## orthorhombic Co2Pt [Pnma, #62]
r2SCAN results
formation energy: -0.08 eV per atom

## rhombohedral AlSi2P [R3m, #160]
HSE06 results
formation energy: -0.29 eV per atom

## cubic Sr7LaBi6Br2 [Fm-3m, #225]
r2SCAN+rVV10 results
formation energy: -1.29 eV per atom

## tetragonal Nb3TcSi8 [I4/mmm, #139]
r2SCAN results
formation energy: -0.45 eV per atom

## rhombohedral Th2SCl2 [R-3m, #166]
r2SCAN+rVV10 results
formation energy: -2.10 eV per atom

## trigonal CaY3Te3I2 [P3m1, #156]
r2SCAN+rVV10 results
formation energy: -1.62 eV per atom

## Sc4Hf2Si6O19N2 [C2/m]
r2SCAN results
formation energy: -3.18 eV per atom

## Y4As3 [R-3m]
optB86b-vdW results
formation energy: -1.35 eV per atom

## AlSb [P63mc]
r2SCAN+rVV10 results
formation energy: -0.24 eV per atom
measured: AlSb (cubic, F-43m): formation enthalpy = -50.2 kJ/mol (298 K)

## tetragonal CuAlGe2P4 [I-42m, #121]
HSE06+D3 results
formation energy: -0.25 eV per atom

## hexagonal Nb3Te4 [P63/m, #176]
r2SCAN+rVV10 results
formation energy: -0.56 eV per atom

## trigonal TmGeO [P-3m1, #164]
r2SCAN results
formation energy: -2.42 eV per atom

## trigonal indium monosulfide (InS) [P-3m1, #164]
HSE06+D3 results
formation energy: -0.63 eV per atom
measured: InS (Pnnm): formation enthalpy = -138 kJ/mol

## monoclinic LaFeGe2O7 [P21/c, #14]
r2SCAN+U results
formation energy: -2.36 eV per atom

## orthorhombic Y3C [Immm, #71]
rev-vdW-DF2 results
formation energy: -0.21 eV per atom

## monoclinic Tc2GaAlSi2 [C2, #5]
HSEsol results
formation energy: -0.67 eV per atom